First-principles data

indium gallium zinc oxide in R3m, no. 160, $\mathrm{Pt_{Ga}}$ center, modeled as ordered, uncharged defects at 1E20/cm³, 1 unpaired e⁻ each
functional: r²SCAN + T-matrix and Boltzmann transport
remark: this method missed its lab check; leaves out scattering by the defect's spin or reorientation; the real, disordered material conducts heat much less well
average phonon-defect scattering rate at 0.5 THz due to force-constant changes only: 0.067 ns⁻¹
average phonon-defect scattering rate at 1 THz due to force-constant changes only: 1.3 ns⁻¹
average phonon-defect scattering rate at 1.5 THz due to force-constant changes only: 13 ns⁻¹
average phonon-defect scattering rate at 2 THz due to force-constant changes only: 86 ns⁻¹
average phonon-defect scattering rate at 3 THz due to force-constant changes only: 49 ns⁻¹
average phonon-defect scattering rate at 4 THz due to force-constant changes only: 46 ns⁻¹

β-Ga2O3 in C2/m, Ca on Ga's site next to a vacancy of Ga, on the Ga site with 4 O neighbours at a mean 1.84 Å and the Ga site with 6 O neighbours at a mean 2.00 Å, net spin 0 μB at charge -2 and 1 μB at charge -3, in a metastable form at charge -2
functional: r²SCAN + one-dimensional multiphonon theory with HSE06 coupling
remark: one charge is never the lowest (negative U); may be a broken-symmetry spin state; the pair isn't bound at some charges; an unsure charge correction; the carrier's state changes on the way, so the curve is extrapolated; from an extrapolated curve; such values missed their lab check badly, and real capture can be far faster
direct multiphonon-emission cross section for conduction-band electron capture at 300 K, q = -2: 9e-23 cm²

outward diffusion of O at the W(110) surface, the most weakly bound atom of an adsorbed layer of 10.5 O atoms/nm² (6 per cell), with the others left on the surface, from its most stable site up to 2.15 Å deep to that on the surface
functional: BEEF-vdW on rescaled rev-vdW-DF2 geometries
remark: not checked against measurements; the saddle leads to a state with another adatom moved; not the effective barrier, as the route passes a lower minimum that would trap the atom
E$_{TS}$ − E$_{IS}$ without zero-point energy: -0.01 eV

a-In–Ga–Zn–O with cation ratio In:Ga:Zn = 2:1:1, O atom (bonded to 1 In and 2 Zn; 3.44 Å from the defect) at an O vacancy with one H 3.1 Å away (charge -1; as H on metal; the missing O was bonded to 1 Ga and 2 Zn; the metals nearest to the vacant site are Zn at 1.6 Å, Ga at 1.6 Å, Zn at 2.2 Å, Zn at 2.6 Å and In at 3.3 Å)
functional: HSE06 on r²SCAN geometries
remark: such values missed their lab check; a learned potential made the glass; the structure isn't a minimum in HSE06; it may ionize in a larger cell; metals trap two of the electrons, and in HSE06 such forms are almost never as stable as charge +1
¹⁷O C_Q: 4.85 MHz

monoclinic ZrO2 in P21/c, Cr on Zr's site, charge -2, spin 2, about C1 symmetry, nucleus: O with 3 Zr at 2.07 to 2.16 Å, 2.78 Å from the atom with the most spin
functional: HSE06 hybrid DFT
local p-channel spin population (PAW-sphere projection): 0.007 electrons

copper (111) (clean starting surface, added hydrogen coverage 1.5 nm⁻²), recoil ejection of H from the surface, outermost H atom with 3 H-Cu bonds to the surface, recoil along the outward surface normal, 0.66 nm² cell, 0 K
functional: r²SCAN molecular dynamics
remark: this method missed its lab check on differences between elements' cohesive energies
threshold energy for recoil ejection: 2.65 eV
recoil-threshold to frozen-atom-removal energy ratio: 1.00

a-In–Ga–Zn–O with cation ratio In:Ga:Zn = 2:1:3, In atom (bonded to 6 O; 3.58 Å from the defect) at an O vacancy (charge 0; the missing O was bonded to 3 In and 1 Zn; nearest metals In at 1.7 Å, Zn at 1.9 Å, In at 2.5 Å, In at 2.6 Å and In at 3.2 Å)
functional: LAK on r²SCAN geometries
remark: such values missed their lab check, which had only other elements; a learned potential made the glass; includes a lasting rearrangement of the glass
C_Q (e²qQ/h) of ¹¹⁵In: -147 MHz

NH$_{2}$ adsorbate on a fluorinated wz-ZnO(0001) slab with 5.6 bridging F per nm², non-dissociative adsorption, θ = 0.92 nm⁻²
functional: rev-vdW-DF2//r²SCAN+rVV10
remark: not checked against measurements; the gap nearly closes, so it's sensitive to the cell and method; the slab has an unscreened polarization field
E$_{ads}$ (negative for stable adsorption): -1.29 eV